First-principles data

Compound; Space group; Theory; Result
C₁₄H₁₃NOS; P2₁, monoclinic; r²SCAN+rVV10; "hole effective mass m_h* at 2° from [001] 6.1 m₀; m*_h,b 9.2 m₀"
CrGeON; Pmc2₁, orthorhombic; r2SCAN meta-GGA; "effective mass of holes in the a direction 1.3 m₀; c-axis hole mass m_h,c 2.3 m₀"
La4AsP2N; Cmcm; r²SCAN+rVV10; "effective mass of holes in the a direction 0.21 m₀; m*_h,b 1.0 m₀; c-axis hole mass m_h,c 1.2 m₀"
AgPdRhF₆; P4₂nm, tetragonal; r2SCAN meta-GGA; "m_h (∥ ab) 18 m₀; c-axis hole mass m_h,c 13 m₀"
Sr₃CaN₂I₂; Cm, monoclinic; r²SCAN+rVV10; "m*_h,b 9.8 m₀; hole effective mass m_h* at 4° from [001] 18 m₀"
C₂H₅N₃NaO₄PS; P1̄, triclinic; r²SCAN+rVV10; hole effective mass at 4° from the a* axis 17 m₀
C₁₆H₁₂BrFO₂S; P1̄, triclinic; r²SCAN+rVV10; hole effective mass at 2° from the b axis 2.9 m₀
CaInNpCl₆; P3̄1c, trigonal; r²SCAN+rVV10; m_h (∥ ab) 40 m₀
C₄S₆; P2₁/c, monoclinic; r²SCAN+rVV10; "effective hole mass 19° away from the [101] direction 1.3 m₀; m*_h,b 3.0 m₀; effective hole mass 15° away from the [101̄] direction 5.8 m₀"
CsTcF6; R-3m; r2SCAN meta-GGA; "m_h (∥ ab) 23 m₀; c-axis hole mass m_h,c 27 m₀"
BaAu₂SnS₄; C222₁, orthorhombic; r²SCAN+rVV10; "c-axis hole mass m_h,c 0.35 m₀; m*_h,b 0.52 m₀; effective mass of holes in the a direction 0.99 m₀"
Ca₂NbMoO₆; P2₁/c, monoclinic; r²SCAN+U; "m*_h,b 2.0 m₀; hole eff. mass (2° from a) 3.4 m₀; hole effective mass at 2° from the normal to the ab plane 30 m₀"
CsLaSiS₄; P2₁/m, monoclinic; r²SCAN+rVV10; "m*_h,b 0.37 m₀; hole eff. mass (2° from a) 8.0 m₀"
SnP₃O₉; P6̄c2, hexagonal; r2SCAN meta-GGA; "m_h (∥ ab) 21 m₀; c-axis hole mass m_h,c 0.61 m₀"
AgZnNiF₆; C2/c, monoclinic; r²SCAN+U; "m*_h,b 3.6 m₀; effective hole mass m_h parallel to [101] 5.1 m₀; hole eff. mass (27° from a) 8.8 m₀"
Tl₂TeS₃; Pnma, orthorhombic; r²SCAN+rVV10; "effective mass of holes in the a direction 0.52 m₀; m*_h,b 0.58 m₀; c-axis hole mass m_h,c 2.3 m₀"